First-principles data

According to PET-MAD-S 1.6 (machine-learned potential), orthorhombic HfTi3(100) (space group #44) (4.5 Å film) has a surface energy of 2.02 J/m². At the GGA-PBEsol level, orthorhombic ReW3(010) (space group #71) (4.4 Å film) shows a surface energy of 3.22 J/m². At the MACE-MPA-0 (machine-learned potential) level, the (001) surface of CrB (space group Cmcm) (4.4 Å film) shows a surface energy of 3.71 J/m². At the PET-OMat-S (machine-learned potential) level, rhombohedral AlN2Sc(11-20) (space group #166) (9.1 Å film) shows a surface energy of 2.46 J/m². At the DFT-LDA level, ferroelectric LiO3Ta(11-20) (space group #161) (10.2 Å film) shows a surface energy of 1.59 J/m². At the GGA-PBEsol level, monoclinic Al4Li9(001) (space group #12) (5.2 Å film) shows a surface energy of 0.62 J/m². At the GGA-PBE level, orthorhombic CaCdZn(010) (space group #46) (4.0 Å film) shows a surface energy of 0.69 J/m². According to MACE-MPA-0 (machine-learned potential), the (110) surface of γ-CuBr (space group F-43m) (6.1 Å film) has a surface energy of -0.02 J/m². At the PBE+D3(BJ) level, rhombohedral GaIn4Sb5(11-20) (space group #160) (7.0 Å film) (remark: doubtful: it includes the strain energy of another functional's geometry) shows a surface energy of 0.54 J/m². At the DFT-LDA level, chalcopyrite AgInTe2(110) (9.0 Å film) shows a surface energy of 0.38 J/m². According to r²SCAN, orthorhombic MgO3Zn2(010) (space group #36) (17.0 Å film) has a surface energy of 1.13 J/m². At the SevenNet-0+D3(BJ) (machine-learned potential) level, trigonal AlGaP2(11-20) (space group #156) (9.6 Å film) shows a surface energy of 1.00 J/m².